Calculated properties

According to MACE-MPA-0 (machine-learned potential), Lu₄Pt₂CoNiSb₄ [R3m, No. 160] (remark: doubtful: the cell and its end members may not have kept one structure) has an energy of mixing from Lu2PtNiSb2 and Lu2PtCoSb2 in the R3m structure of -3.178 meV/atom.